- NiFe(PO₄)₂ [R3, no. 146]: r2SCAN+U average QTAIM charge of Ni 1.49 e, average QTAIM charge of Fe 2.06 e, average QTAIM charge of P 3.90 e, average QTAIM charge of O -1.42 e
- C₁₅H₁₀F₅NO [Cc, no. 9]: r2SCAN+rVV10 average QTAIM charge of C 0.34 e, average QTAIM charge of H 0.09 e, average QTAIM charge of O -1.23 e, average QTAIM charge of N -1.33 e, average QTAIM charge of F -0.67 e
- Sr6CaSn3N2 [Cmmm]: r²SCAN average QTAIM charge of Sr 1.32 e, average QTAIM charge of Ca 1.36 e, average QTAIM charge of Sn -1.75 e, average QTAIM charge of N -2.03 e
- Na3Bi2CrSe6 [C2/m]: r2SCAN+rVV10 average QTAIM charge of Na 0.85 e, average QTAIM charge of Bi 1.17 e, average QTAIM charge of Cr 1.31 e, average QTAIM charge of Se -1.04 e
- Zr₃Pt₂ [P4/mbm, no. 127]: r²SCAN average QTAIM charge of Zr 1.39 e, average QTAIM charge of Pt -2.09 e
- Sc₅SeS₅ [C2/m, no. 12]: r²SCAN average QTAIM charge of Sc 1.72 e, average QTAIM charge of Se -1.49 e, average QTAIM charge of S -1.42 e
- Ca₂CrH₆ [Fm3̄m, no. 225]: r²SCAN average QTAIM charge of Ca 1.48 e, average QTAIM charge of Cr 0.86 e, average QTAIM charge of H -0.64 e
- Rb₂Mg(TeO₃)₂ [R3̄m, no. 166]: r²SCAN average QTAIM charge of Rb 0.87 e, average QTAIM charge of Mg 1.77 e, average QTAIM charge of Te 2.19 e, average QTAIM charge of O -1.32 e
- Sc₃CoAu [Fmmm, no. 69]: r²SCAN average QTAIM charge of Sc 1.41 e, average QTAIM charge of Co -2.34 e, average QTAIM charge of Au -1.90 e
- CeGdCl₃ [C2/m, no. 12]: r2SCAN+U average QTAIM charge of Ce 0.99 e, average QTAIM charge of Gd 1.33 e, average QTAIM charge of Cl -0.77 e
- SnSiSe₃ [P2₁/c, no. 14]: r2SCAN+rVV10 average QTAIM charge of Sn 0.97 e, average QTAIM charge of Si 2.20 e, average QTAIM charge of Se -1.06 e
- Hf3NiRh2InAl2 [Amm2]: r²SCAN average QTAIM charge of Hf 1.59 e, average QTAIM charge of Ni -2.31 e, average QTAIM charge of Rh -2.29 e, average QTAIM charge of In -0.25 e, average QTAIM charge of Al 1.18 e
- K2U2VSe6 [C2/m]: r2SCAN+rVV10 average QTAIM charge of K 0.81 e, average QTAIM charge of U 1.93 e, average QTAIM charge of V 1.30 e, average QTAIM charge of Se -1.13 e
- MnFe₆Ge₆ [P6/mmm, no. 191]: r²SCAN average QTAIM charge of Mn 0.84 e, average QTAIM charge of Fe 0.14 e, average QTAIM charge of Ge -0.28 e
- NH4RbSO4 [Pnma]: r²SCAN average QTAIM charge of Rb 0.90 e, average QTAIM charge of N -1.18 e, average QTAIM charge of H 0.51 e, average QTAIM charge of S 4.04 e, average QTAIM charge of O -1.45 e
- Bi₂O₃ (bismuth oxide) [P2₁/c, no. 14]: r²SCAN average QTAIM charge of Bi 1.87 e, average QTAIM charge of O -1.24 e
- Mg₄Au₂Ge [R3̄m, no. 166]: r²SCAN average QTAIM charge of Mg 1.56 e, average QTAIM charge of Au -2.37 e, average QTAIM charge of Ge -1.51 e
- Zn₃Ga₃Al₂ [P1̄, no. 2]: r²SCAN average QTAIM charge of Zn -0.13 e, average QTAIM charge of Ga -0.30 e, average QTAIM charge of Al 0.64 e
- K₂VBr₂F₄ [Fmmm, no. 69]: r2SCAN+U average QTAIM charge of K 0.89 e, average QTAIM charge of V 2.25 e, average QTAIM charge of Br -0.61 e, average QTAIM charge of F -0.70 e
- TlCm₃O₆ [Cmc2₁, no. 36]: r²SCAN average QTAIM charge of Tl 1.39 e, average Bader charge of Cm 2.10 e, average QTAIM charge of O -1.28 e
- Pt₂AuIn [P4/mmm, no. 123]: r²SCAN average QTAIM charge of Pt -0.44 e, average QTAIM charge of Au -0.22 e, average QTAIM charge of In 1.10 e
- ZrW₂B₄ [Immm, no. 71]: r²SCAN average QTAIM charge of Zr 1.66 e, average QTAIM charge of W 0.81 e, average QTAIM charge of B -0.82 e
- NbIrAuZn [P4mm, no. 99]: r²SCAN average QTAIM charge of Nb 1.24 e, average QTAIM charge of Ir -1.01 e, average QTAIM charge of Au -0.75 e, average QTAIM charge of Zn 0.53 e
- HfPt9Sn2 [P4/mmm]: r²SCAN average QTAIM charge of Hf 2.02 e, average QTAIM charge of Pt -0.49 e, average QTAIM charge of Sn 1.21 e